First-principles data

Task: estimate the RPBE result for H at the coincidence interface of Ru(0001) with Ta-terminated WC-type TaN(0001) (one solute atom per 1.01 nm², matched at 16:13 surface cells, rotated by 13.9°, TaN strained by 2.2% and 2.2%) (remark: not checked against measurements; an idealized interface, with no sites tried inside the TaN).
Answer: energy change on moving the solute from an interstitial site in bulk Ru to the most stable segregation site -0.47 eV

Q: What does DFT (PBEsol) give for the O atom at the [1-210]-axis symmetric tilt grain boundary on the (10-12) plane of hcp Ru (A = 0.69 nm² per solute) (remark: the same calculation in r2SCAN missed its lab check)?
A: The energy change on moving the solute from an interstitial site in bulk Ru to the most stable segregation site is -1.31 eV.

Q: What does DFT (PBEsol) give for C at the coincidence interface of Ru(0001) with Si-terminated 3C-SiC(111) (one solute atom per 0.76 nm², matched at 4:3 surface cells, rotated by 30°, SiC strained by 1.4% and 1.4%) (remark: not checked against measurements; an idealized interface, with no sites tried inside the SiC)?
A: The energy change on moving the solute from an interstitial site in bulk Ru to the most stable segregation site is -0.60 eV.

Q: What does r2SCAN meta-GGA give for N at the coincidence interface of Ru(0001) with O-terminated α-quartz SiO2(0001) (substituting for Ru 1.7 Å from the interface plane, one solute atom per 0.82 nm², matched at 13:4 surface cells, rotated by 13.9°, SiO2 strained by -0.9% and -0.9%) (remark: not checked against measurements; an idealized interface, with no sites tried inside the SiO2)?
A: The solute segregation energy, referenced to an interstitial site in bulk Ru (negative values favour segregation) is -0.78 eV.

Task: estimate the DFT (PBEsol) result for H at the Ru(0001)/bcc Ta(110) coincidence interface (areal solute density 1/0.76 nm⁻², commensurate 6:5 surface cells, θ = 19.5°, ε(Ta) = 0.2%, -1.8%) (remark: not checked against measurements; an idealized interface, with no sites tried inside the Ta).
Answer: energy change on moving the solute from an interstitial site in bulk Ru to the most stable segregation site -0.52 eV

Task: estimate the RPBE result for C at the coincidence interface of Ru(0001) with Ti(0001) (one solute atom per 1.01 nm², matched at 16:13 surface cells, rotated by 13.9°, Ti strained by 2.2% and 2.2%) (remark: not checked against measurements; an idealized interface, with no sites tried inside the Ti; a lower, rearranged form isn't counted).
Answer: energy change on moving the solute from an interstitial site in bulk Ru to the most stable segregation site -1.88 eV

Task: estimate the DFT (PBEsol) result for O at the Ru(0001)/TiN(111) coincidence interface with N-terminated TiN (area per solute 1.01 nm², supercell with 16:13 surface cells, rotation angle 13.9°, in-plane strains in TiN of 0.3% and 0.3%) (remark: not checked against measurements; an idealized interface, with no sites tried inside the TiN).
Answer: energy change on moving the solute from an interstitial site in bulk Ru to the most stable segregation site -1.93 eV